Calculated properties

amine-functionalized monoclinic HfO2(001) with 3.8 NH2/nm² and 3.8 OH/nm², both in bridging sites, after HF adsorption at 7.6 molecules/nm² (1.05 nm² surface cell) was studied in r2SCAN+rVV10 (remark: a rebuilt layer, which a real surface needn't reach; the starting surface has a lower form), where its pre-modification mean Bader charge, lifted surface N bonded to 1 added H equals -1.33 e and its mean Bader charge of lifted surface N bonded to 1 H from the added atoms, after modification equals -1.12 e. The removal of one surface atom as GeBr4(g) on initially bare Ge(100), with buckled dimers (p(2×2)), after adsorbing 6.3 HBr per nm² (1.28 nm² cell) was studied in r2SCAN+rVV10 (remark: not checked against measurements; a rebuilt layer, which a real surface needn't reach; an upper bound), where its removal energy of the most easily removed site found, with surface species providing any ligands equals 3.74 eV. Within harmonic transition-state theory on r2SCAN+rVV10//rev-vdW-DF2, the reaction Ti(CH3CH(CH3)O)(NH3)* → Ti(CH3CH(CH3)OH)(NH2)* on N/Ti-terminated TiN(100) (remark: the same calculation in rev-vdW-DF2 missed its lab check on barriers; a reactant or product has no intact minimum) is found to have a log10 kf(200 °C) in s⁻¹ of 1.2, a log10 kf(300 °C) in s⁻¹ of 3.1 and a log10 kf(400 °C) in s⁻¹ of 4.4. polar orthorhombic (Pca21) Hf0.5Zr0.5O2 with Ge on 6.25% of the cation sites (clamped to the polar phase's (111) plane at -2% biaxial strain, in its own lowest orientation, one quasi-random Hf15Zr15Ge2O64 cell) was studied in r2SCAN (remark: not checked against measurements), where its energy referenced to the polar Pca21 film equals 0.0 meV per formula unit. the reaction AlF* + H* → Al* + HF* on Al-terminated Al3Ti(110) was studied in optB88-vdW//rev-vdW-DF2 (remark: this method puts whole depositions too far uphill), where its reaction energy E_rxn, non-interacting separate adsorbates equals 1.79 eV. Within r2SCAN+rVV10 + transition-state theory with a kT/h prefactor, an O vacancy near the interface of amorphous HfO2 on amorphous In3GaZn2O8 (1.4 Å into the amorphous HfO2 from interface 2, total charge 0, reaction: the O vacancy + H2 → 2 H on its cations) (remark: one path at one site in one model; the H2 is bound to the site; not checked against measurements) is found to have a log10 k_−1 (k_−1 in s⁻¹, reverse step, ZPE-corrected) at 125 °C of -3.0 and a log10 k_−1 (k_−1 in s⁻¹, reverse step, ZPE-corrected) at 400 °C of 3.7. a 2D Ga2Se3 monolayer of the α-In2Se3 structure type (at -2% biaxial strain, in a form that is polar, but stacked as AbBaC, on the polar form's lattice) was studied in r2SCAN+rVV10 (remark: not checked against measurements), where its energy relative to the polar phase equals 12.57 meV per 5-atom cell. lanthanum hydride (La2H5) (I4_1/amd) (r2SCAN lattice parameters and atomic positions) was studied in LAK + Boltzmann transport with a constant mean free path (remark: the same calculation in r2SCAN missed its lab check; the mean Hall coefficient's sign depends on the scattering that is assumed), where its initial slope dρ_H/dB of the ordinary Hall resistivity for B ∥ a at 295 K (negative if electron-like) equals -6.44 ×10⁻¹⁰ m³/C, its initial slope dρ_H/dB of the ordinary Hall resistivity at 295 K for B ∥ c (negative if electron-like) equals 11.3 ×10⁻¹⁰ m³/C and its direction-averaged ordinary low-field Hall coefficient RH at 295 K (negative for electrons) equals -0.520 ×10⁻¹⁰ m³/C. Within scalar-relativistic PBE0, an isolated pair of neutral N and Cl atoms (lowest electronic state found, relative to the separate atoms) (remark: not checked against measurements) is found to have an interatomic potential at 1.4 Å of -2.268 eV. Within harmonic transition-state theory on rev-vdW-DF2, the reaction cyclo[CCCCHCHCH]* → CCHCHCHCC* on Mo(321) (remark: this method missed its lab check on barriers; the barrier may be too low, as DFT didn't follow the whole path) is found to have a log10 kf(200 °C) in s⁻¹ of 7.9, a log10 kf(300 °C) in s⁻¹ of 8.8, a log10 kf(400 °C) in s⁻¹ of 9.4 and a 300 °C reverse rate constant, log10(k/s⁻¹) of 0.6. Within r2SCAN, hydrogen interstitial (H_i) in amorphous In-Ga oxide with In:Ga = 1:1 (site mean, EF set to the CBM, μ = ½E(H2)) (remark: a learned potential made the glass; not checked against measurements) is found to have a formation energy at charge +1 of -0.89 eV and a defect formation energy ΔEf(q = -1) with q = -1 limited to hydride geometries of 1.31 eV. Within r2SCAN on HSE06 geometries, C on O's site next to C on Si's site in α-quartz SiO2 (P3221) (charge -1, spin 1/2, about C1 symmetry) (remark: this charge is never the stable one) is found to have a combined contribution of all carbon atoms to the net spin magnetisation of 0.82 electrons, a combined contribution of all oxygen atoms to the net spin magnetisation of 0.15 electrons and a combined contribution of all silicon atoms to the net spin magnetisation of 0.03 electrons. Within r2SCAN+rVV10, a P4mm PbTiO3(001) ferroelectric capacitor with RuO2-terminated SrRuO3(001) top and bottom electrodes in short circuit (17 cation planes thick, ending in PbO, cubic perovskite SrRuO3 strained to fit the film, abrupt single-domain model, with Ba in place of all the outermost cations at its top interface, polarized away from the top interface, planes counted from the interface that the polarization points away from) (remark: not checked against measurements) is found to have a polar cation–anion off-centring along the film normal in cation layer 7 of 0.26 Å, a polar cation–anion off-centring along the film normal in cation layer 8 of 0.22 Å, a polar cation–anion off-centring along the film normal in cation layer 9 of 0.26 Å, a polar cation–anion off-centring along the film normal in cation layer 10 of 0.22 Å, a polar cation–anion off-centring along the film normal in cation layer 11 of 0.26 Å and a polar cation–anion off-centring along the film normal in cation layer 12 of 0.22 Å. gaseous SnCpMe3 (name: (cyclopentadienyl)trimethyltin) was studied in ωB97X-D3(BJ), where its ZPE correction equals 5.235 eV. An O atom (bonded to 1 Ga and 2 Zn; 3.71 Å from the defect) at interstitial H (charge +1; as a hydroxyl; nearest metals Ga at 2.4 Å, Zn at 2.5 Å, Zn at 2.7 Å, Zn at 2.7 Å and Zn at 3.2 Å) in InGaZnO4 (amorphous, low density, 4.75 g/cm³) was studied in r2SCAN (remark: such values missed their lab check; a learned potential made the glass), where its nuclear quadrupole coupling constant C_Q of ¹⁷O equals 5.50 MHz and its electric field gradient asymmetry parameter equals 0.47. Within LAK on r2SCAN geometries, an O atom (bonded to 3 Ga; 2.55 Å from the defect) at an O vacancy holding two H (charge 0; as two H on metals; the missing O was bonded to 1 In and 2 Ga; nearest metals Ga at 1.9 Å, In at 2.4 Å, In at 3.1 Å, Ga at 3.3 Å and Ga at 3.4 Å) in amorphous In-Ga-O with In:Ga = 1:2 (remark: such values missed their lab check; a learned potential made the glass; includes a lasting rearrangement of the glass) is found to have a nuclear quadrupole coupling constant C_Q of ¹⁷O of 7.18 MHz. The removal of one surface atom as GaCl3(g) on originally bare GaN(10-10) in which 2.0 N per nm² were replaced by 3 Cl apiece (0.99 nm² surface cell) was studied in rev-vdW-DF2//r2SCAN+rVV10 (remark: not checked against measurements; an upper bound), where its removal energy of the most easily removed site found, with surface species providing any ligands equals 4.42 eV. Within rev-vdW-DF2, CHCHCHCCCHO adsorbed on the Ir (211) facet is found to have a shortest interfacial C–Ir bond, adsorbate C to surface Ir of 2.02 Å, a shortest interfacial O–Ir bond, adsorbate O to surface Ir of 2.11 Å, a r_max(C–C), adsorbate-internal bonds of 1.48 Å and a r(C–O) within the adsorbate of 1.27 Å. Within r2SCAN on HSE06 geometries, Ga_Si-In_Si in diamond cubic Si (Fd-3m) (charge -1, spin 1/2, about C3v symmetry, nucleus: Si with 3 Si at 2.34 to 2.35 Å and 1 Ga at 2.37 Å, 2.37 Å from the atom with the most spin, mean of 3 alike) (remark: rough, as it's sensitive to the k-mesh; the isotropic part lacks core polarization) is found to have a ²⁹Si Fermi contact term of -5.10 MHz and a b(²⁹Si) (A∥ = a + 2b) of -2.29 MHz. The reaction WCl5 → WCl4* + Cl* on amorphous Al2O3 surface bearing 7.2 OH groups per nm² (at a gas pressure of 10 Pa, in a 1.11 nm² simulation cell) was studied in transition-state theory on rev-vdW-DF2//r2SCAN+rVV10 (remark: this method missed its lab check on sticking probabilities; a higher saddle may lie on the way; an unconfirmed saddle; includes a surface proton's move; one patch of a glass that a learned potential made; other bonds change too; the adsorbed molecule has a nearly broken bond; the product can fall back, so it assumes a further step that takes 1 s; the product is barely a minimum; the slab has a lower form; with estimated vibrations), where its log10(r_net / s⁻¹) per site at 150 °C, competing reactions neglected equals -5.8, its log10(r_net / s⁻¹) per site at 250 °C, competing reactions neglected equals -4.6, its log10(r_net / s⁻¹) per site at 350 °C, competing reactions neglected equals -4.0 and its log10(r_net / s⁻¹) per site at 450 °C, competing reactions neglected equals -5.1. Within r2SCAN+rVV10, a freestanding Hf0.5Zr0.5O2 membrane with (001) faces and 6 cation layers, derived from the polar oIII polymorph (Pca2_1) (polar axis c, Hf and Zr in alternate planes, with 1 × (O replaced by NH) on each face per 26 Å² cell, faces named by its polarization as cut) (remark: not checked against measurements; the film left that phase as it relaxed, and what it became depends on the search) is found to have an average bond length d_avg of O coordinated to 4 metal atoms at the surface with positive polarization charge of 2.24 Å and an average Bader charge of 4-fold coordinated O on the positive polar surface of -1.38 e. Within scalar-relativistic PBE0, a single gas-phase pair of neutral O and Au atoms (zero of energy at infinitely separated atoms, lowest electronic state obtained) (remark: not checked against measurements) is found to have an interatomic potential at 1.8 Å of -2.070 eV. the gas-phase reaction GaMe2(OtBu) → GaMe2 + OtBu was studied in a collision-limit estimate on ωB97M-V//PBE0-D3(BJ) (remark: not checked against measurements), where its log10 k∞ (s⁻¹), upper bound, 200 °C equals -24.7, its log10 k∞ (s⁻¹), upper bound, 300 °C equals -17.0 and its log10 k∞ (s⁻¹), upper bound, 400 °C equals -11.6. a single gas-phase pair of neutral O and P atoms (lowest electronic state found, classical scattering, repulsive part of the potential, vs. center-of-mass energy) was studied in scalar-relativistic CCSD(T) (remark: not checked against measurements), where its σm at 100 eV equals 2.02 Å², its σm at 300 eV equals 1.13 Å², its σm at 1000 eV equals 0.464 Å² and its σm at 3000 eV equals 0.184 Å².